Calculations on a wurtzite-type ZnO(0001) capacitor with V-terminated VN(111) electrodes at zero bias (slab spanning 8 cation planes, NaCl-structure VN constrained to the film's in-plane lattice, one domain) with r2SCAN+rVV10 (remark: not checked against measurements) yield a lower principal epitaxial strain of the electrode on the film (tensile positive) of -3.5 % and a first principal strain ε<sub>1</sub> of the electrode lattice-matched to the film (tension positive) of -3.5 %. With r2SCAN+rVV10, we obtain for a wurtzite-type Zn<sub>0.67</sub>Mg<sub>0.33</sub>O(0001) capacitor with Al-terminated IrAl(001) electrodes at zero bias (8 cation planes thick, ordered alloy with zigzag chains of the rarer cation, CsCl-type IrAl strained to fit the film, single domain) (remark: not checked against measurements) a lower principal epitaxial strain of the electrode on the film (tensile positive) of -6.2 % and a first principal strain ε<sub>1</sub> of the electrode lattice-matched to the film (tension positive) of -2.5 %.